At the r²SCAN+rVV10 level, a surface O atom (bonded to Si, and to Hf of the adsorbate; 0.4 Å below the adsorbate-free surface's top heavy atom) beside the adsorbed product of the step O-H* + Hf(OiPr)4 → O-Hf(OiPr)3* + iPrOH on α-cristobalite SiO2(101) with 4.9 single silanols per nm² (coverage 0.61 per nm²) (remark: the product may have lower forms) shows a bond distance R(O–Si) of 1.60 Å and a length of the O-Hf bond to the adsorbed species of 1.95 Å.